[r2SCAN+rVV10] bilayer of SnSSe (S-Sn-Se from the bottom) sliding from AbC AcB to AbC BaC stacking, stacking notation starts at the bottom, capitals mark anions (remark: not checked against measurements): sliding barrier (out of AbC AcB stacking) = 15.30 meV per unit cell, peak interlayer shear stress (out of AbC BaC stacking) = 387 MPa